Computed values

* triclinic Al₄PtCuCo₂ [#1], +1.6% uniaxial strain along [001], other dimensions held: DFT-PBEsol density of electronic states g(E) within roughly 0.2 eV on either side of the Fermi level 0.690 states/eV per atom, E_strain 2.587 meV/atom, uniaxial stress (+ tensile, − compressive) 4.055 GPa
* gamma-CuTi [#129]: DFT-r2SCAN density of electronic states g(E) within roughly 0.2 eV on either side of the Fermi level 0.582 states/eV per atom, average Fermi velocity 3.892 10⁵ m/s
* orthorhombic Cs₄Ge₃S₃ [#42], at 1 GPa: DFT-PBEsol density of electronic states g(E) within roughly 0.2 eV on either side of the Fermi level 0.270 states/eV per atom
* trigonal Sn₂CuCo [#164], -2.4% biaxial strain in the (11-20) plane: DFT-PBEsol density of electronic states g(E) within roughly 0.2 eV on either side of the Fermi level 0.605 states/eV per atom, average Fermi velocity 5.728 10⁵ m/s, E_strain 11.37 meV/atom
* cubic RuSi₂ [#225]: SCAN density of electronic states g(E) within roughly 0.2 eV on either side of the Fermi level 0.694 states/eV per atom, average Fermi velocity 6.036 10⁵ m/s
* trigonal MoHf₂CN₂ [#156], on the lattice of Ti2MoCN2: DFT-PBE density of electronic states g(E) within roughly 0.2 eV on either side of the Fermi level 0.304 states/eV per atom
* NbTaRuCo5 [Pmm2], at 2.5 GPa: DFT-PBEsol density of electronic states g(E) within roughly 0.2 eV on either side of the Fermi level 0.990 states/eV per atom
* tetragonal V₂O₅ [#139], on the lattice of Ta2O5: DFT-r2SCAN density of electronic states g(E) within roughly 0.2 eV on either side of the Fermi level 0.271 states/eV per atom, largest local spin magnetic moment μ_spin 0.577 Bohr magnetons
* rhombohedral ZnCdSeTe [#160], on the lattice of PbZnSeTe: DFT (LDA) density of electronic states g(E) within roughly 0.2 eV on either side of the Fermi level 0.411 states/eV per atom, average Fermi velocity 4.242 10⁵ m/s
* orthorhombic CoCrMn₂ [#25]: DFT-PBE density of electronic states g(E) within roughly 0.2 eV on either side of the Fermi level 1.241 states/eV per atom, average Fermi velocity 2.636 10⁵ m/s
* NbWS2Se2 [P3m1], -2.4% biaxial strain in the (0001) plane: GFN1-xTB (tight binding) density of electronic states g(E) within roughly 0.2 eV on either side of the Fermi level 0.758 states/eV per atom, E_strain 10.58 meV/atom, average in-plane normal stress (+ tensile, − compressive) -4.318 GPa
* Ti [Im-3m], at 20 GPa: DFT-PBE density of electronic states g(E) within roughly 0.2 eV on either side of the Fermi level 1.843 states/eV per atom, average Fermi velocity 3.512 10⁵ m/s